Calculated properties

Task: estimate the PBEsol result for MoSiC2 (P3m1).
Answer: V/N 11.5 Å^3/atom